Calculated properties

Task: estimate the DFT-LDA result for a Cd2MgPAs(11-20) slab (space group No. 156) (slab thickness = 6.3 Å) (remark: doubtful: it includes the strain energy of another functional's geometry).
Answer: surface formation energy 0.81 J/m^2

Task: estimate the DFT (PBE) result for a TiLuO3Cl(100) slab (space group No. 12) (slab thickness = 9.5 Å).
Answer: surface formation energy 0.91 J/m^2

Task: estimate the MS2 result for a MoSi2-type Zr2Cu(110) slab (slab thickness = 9.0 Å) (remark: doubtful: it includes the strain energy of another functional's geometry).
Answer: surface formation energy 1.96 J/m^2

Q: What does r2SCAN meta-GGA give for a Zn6K2O7(110) slab (space group No. 136) (slab thickness = 7.7 Å)?
A: The surface formation energy is 1.09 J/m^2.

Task: estimate the DFT (PBEsol) result for a NiW(110) slab (space group No. 123) (slab thickness = 7.5 Å).
Answer: surface formation energy 3.04 J/m^2

Task: estimate the DFT (PBEsol) result for a cubic SrF2(111) slab (slab thickness = 6.8 Å) (remark: doubtful: it includes the strain energy of another functional's geometry).
Answer: surface formation energy 0.40 J/m^2
Experiment gives it a surface energy of 0.43 J/m² (single crystal, (111) face, cleavage).

Q: What does PET-OMat-S (machine-learned potential) give for a SnCa3H2(110) slab (space group No. 63) (slab thickness = 20.7 Å)?
A: The surface formation energy is 0.62 J/m^2.

Task: estimate the DFT (PBE) result for a RuMoN2(11-20) slab (space group No. 194) (slab thickness = 7.2 Å).
Answer: surface formation energy 1.63 J/m^2

Task: estimate the optB88-vdW result for a TaHfC2(110) slab (space group No. 123) (slab thickness = 6.8 Å) (remark: doubtful: it includes the strain energy of another functional's geometry).
Answer: surface formation energy 1.82 J/m^2

Q: What does DFT (PBE) give for a rock salt TiC(110) slab (slab thickness = 12.3 Å)?
A: The surface formation energy is 3.60 J/m^2.
Experiment gives TiC (Fm-3m) a mean surface energy of 1.19 J/m² (face).

Q: What does MACE-MPA-0 (machine-learned potential) give for a TiCrCN(110) slab (space group No. 123) (slab thickness = 4.2 Å)?
A: The surface formation energy is 1.46 J/m^2.

Q: What does DFT (PBE) give for an AlGaNAs(11-20) slab (space group No. 156) (slab thickness = 7.0 Å) (remark: doubtful: it includes the strain energy of another functional's geometry)?
A: The surface formation energy is -0.10 J/m^2.

Task: estimate the MACE-MPA-0 (machine-learned potential) result for the (101) surface of BeTa2 (space group I4/mcm) (3.8 Å film).
Answer: surface formation energy 2.58 J/m^2

Q: What does PET-OMat-S (machine-learned potential) give for a Ni(110) slab (space group No. 225) (slab thickness = 8.7 Å)?
A: The surface formation energy is 2.45 J/m^2.
As measured, Ni (Fm-3m) has a mean surface energy of 2.28 J/m² (solid-vapor surface).

Q: What does MACE-MPA-0 (machine-learned potential) give for an ordered Cd0.5Zn0.5O(110) slab (space group No. 123) (slab thickness = 9.1 Å)?
A: The surface formation energy is 0.37 J/m^2.

Task: estimate the PET-MAD-S 1.6 (machine-learned potential) result for the (11-20) surface of CaAl2Si2 (space group P-3m1) (8.3 Å film).
Answer: surface formation energy 1.04 J/m^2

Q: What does WC give for the (100) surface of WTiO4 (space group I-4m2) (5.8 Å film)?
A: The surface formation energy is 1.60 J/m^2.

Task: estimate the DFT (PBE) result for a NaCl-type TbN(001) slab (slab thickness = 4.9 Å).
Answer: surface formation energy 1.04 J/m^2

Task: estimate the DFT (PBE) result for a fcc Cd(001) slab (slab thickness = 11.3 Å).
Answer: surface formation energy 0.50 J/m^2
In experiments on Cd (phase not stated), the mean surface energy is 0.675 J/m² (563 to 573 K).

Q: What does DFT-LDA give for the (11-20) surface of CdZnS2 (space group P3m1) (3.9 Å film)?
A: The surface formation energy is 0.45 J/m^2.

Task: estimate the r2SCAN meta-GGA result for the (100) surface of TaWN2 (space group Imm2) (7.3 Å film).
Answer: surface formation energy 2.53 J/m^2

Task: estimate the DFT (PBEsol) result for a MoW2(10-10) slab (space group No. 164) (slab thickness = 11.6 Å).
Answer: surface formation energy 3.71 J/m^2

Q: What does EAM (force field) give for a Pd(111) slab (space group No. 225) (slab thickness = 4.5 Å)?
A: The surface formation energy is 1.19 J/m^2.
When Pd (fcc, Fm-3m) is measured, the mean surface energy is 2.1 J/m².

Q: What does PBEsol+D3 give for a SrB6(110) slab (space group No. 221) (slab thickness = 14.8 Å) (remark: doubtful: it includes the strain energy of another functional's geometry)?
A: The surface formation energy is 3.27 J/m^2.